Calculated properties

GeSSe (P2₁/m) | PBE+D3(BJ) | mean density of states in a window of roughly ±0.2 eV centred on E_F 0.122 states/eV per atom | arithmetic mean of the Voigt and Reuss shear moduli 23.13 GPa | Young's modulus (Voigt–Reuss–Hill average) 57.96 GPa | ν (Hill average) 0.253
gamma-VH₂ | WC | mean density of states in a window of roughly ±0.2 eV centred on E_F 0.463 states/eV per atom | average band velocity magnitude at E_F 3.531 10⁵ m/s
KTiSe2 (R3m), -4.5% biaxial strain in the (0001) plane, other dimensions held | r2SCAN meta-GGA | mean density of states in a window of roughly ±0.2 eV centred on E_F 0.333 states/eV per atom | average band velocity magnitude at E_F 2.816 10⁵ m/s | spin polarisation of the electronic states near the Fermi level 34.83 % | largest on-site spin moment 0.743 Bohr magnetons
SnCaS₃ (P4mm), fixed CaTiS₃ cell | MS2 | mean density of states in a window of roughly ±0.2 eV centred on E_F 0.106 states/eV per atom
Ti₂Ba₂N₃F₃ (Cm), +2.4% isotropic strain within the (010) plane | DFT (PBE) | mean density of states in a window of roughly ±0.2 eV centred on E_F 0.255 states/eV per atom | strain energy per atom 6.716 meV per atom | ⟨σ_∥⟩ (tension positive) 2.913 GPa
PtTiSe₄ (P3̄m1), +1% isotropic strain within the (0001) plane | DFT-LDA | mean density of states in a window of roughly ±0.2 eV centred on E_F 0.309 states/eV per atom
VTiC₂ (R3̄m) | DFT (PBEsol) | mean density of states in a window of roughly ±0.2 eV centred on E_F 0.408 states/eV per atom | average band velocity magnitude at E_F 4.170 10⁵ m/s
Ti2TaAg3 (P4/mmm) | DFT-LDA | mean density of states in a window of roughly ±0.2 eV centred on E_F 0.999 states/eV per atom
CoNiB₂ (P2₁/m) | PW91 | mean density of states in a window of roughly ±0.2 eV centred on E_F 0.492 states/eV per atom
InPdAu₂ (P3m1) | DFT (PBEsol) | mean density of states in a window of roughly ±0.2 eV centred on E_F 0.362 states/eV per atom | intraband plasma frequency ω_p (isotropic average) 6.272 eV | Drude ħω_p (ab-plane component) 6.178 eV | intraband plasma energy for polarisation parallel to the c axis 6.457 eV | direction-averaged ρλ 10.96 10⁻¹⁶ Ω m² | in-plane ρλ product 10.19 10⁻¹⁶ Ω m²
ScTaV2Re2 (Imm2), +3.38% shear strain between [001] and [010] | DFT-LDA | mean density of states in a window of roughly ±0.2 eV centred on E_F 0.482 states/eV per atom | strain energy per atom 4.981 meV per atom | shear stress component 3.010 GPa
Sb2RuAlO6 (C2/m), at 12 GPa | MS2 | mean density of states in a window of roughly ±0.2 eV centred on E_F 0.227 states/eV per atom | spin polarisation of the electronic states near the Fermi level -47.45 %